| Formula | Case | Method | Remark | Quadrupole coupling C_Q of ¹⁷O [MHz] |
|---|---|---|---|---|
| non-crystalline InGaZnO4 formed by cooling at 270 kelvin per picosecond | O atom (bonded to 3 In and 1 Zn at 1.96 to 2.37 Å), undefected host, quenched structure no. 6 | LAK on r²SCAN geometries | such values missed their lab check; a learned potential made the glass | 3.82 |